Computed values

transition-state theory on optB88-vdW//r²SCAN+rVV10 (no better than guessing on published processes) run on model native CuO_x surface (Cu2O(100), 5.6 bridge-bonded OH per nm²) relative to an amorphous SiO2 surface (4.1 OH per nm²), initial uptake of HfCl4 after the inhibitor butylphosphonic acid (100 Pa; a full layer wherever it stays), precursor partial pressure 10 Pa (remark: r2SCAN+rVV10 missed its lab check on sticking probabilities; first steps on ideal surfaces, not a film's selectivity; one patch of a glass that a learned potential made; the slab has a lower form; this approach missed its lab check on selectivity; uptake on SiO2 may be too high; uptake on oxidised Cu may be too low) finished: log10 of the uptake rate on oxidised Cu over that on SiO2 (150 °C) = -52.3, log10 of the uptake rate on oxidised Cu over that on SiO2 (250 °C) = -43.1, log10 of the uptake rate on oxidised Cu over that on SiO2 (350 °C) = -36.8